Calculated properties

NbHfLaO6 (P312) / PBEsol / lowest optical phonon frequency at Γ (imaginary shown as negative) 65.82 cm⁻¹ / direction-averaged optical dielectric constant 4.693 / n_∞ (orientational average) 2.166 / refractive index difference n_e − n_o -0.194
Xe (Im-3m) / r2SCAN+D4 / calculated E_g (direct) 6.942 eV [expt.: Xe (fcc, Fm-3m): band gap = 9.3 eV]
Ga2Ir (Fm-3m) / r2SCAN / N(E) within ~0.2 eV of E_F 0.413 states/eV per atom / Fermi velocity averaged over the Fermi surface 9.029 10⁵ m/s
AuPt5 (P-62m) / r2SCAN / average volume per atom 15.7 A^3/atom
Sc3Te2Se2 (C2/m) / r2SCAN+rVV10 / N(E) within ~0.2 eV of E_F 0.329 states/eV per atom
Ti2MnPt2CoAl2 (C222), C222 order / r2SCAN / total magnetic moment per atom 0.25 μB per atom
Al4Si2SeS (P1) / HSE06 / calculated energy gap 0.75 eV
Al2B2NAs3 (Amm2) / vdW-DF3-opt1 / N(E) within ~0.2 eV of E_F 0.140 states/eV per atom
AgAuC4P4 (P2/c) / N12-SX / calculated energy gap 1.82 eV
ordered Ge0.25Si0.75 (P-4m2) / RPA@r2SCAN / E_f 0.00 eV atom⁻¹
RhCoNb6 (Pm-3) / SCAN (remark: doubtful: it includes the strain energy of another functional's geometry) / E_f -0.17 eV atom⁻¹
Ga2InLa6 (P-62m) / PET-OMat-S (machine-learned potential) / E_f -0.39 eV atom⁻¹